{"compound": "W2FeB2", "space_group": "P4/mbm", "system": "+0.5% uniaxial strain along [001]", "method": "DFT (PBEsol)", "net magnetization [μB/atom]": 0.33}
{"compound": "Sc2CoIn", "space_group": "P4/mmm", "method": "DFT (PBEsol)", "remark": "doubtful", "net magnetization [μB/atom]": 0.16}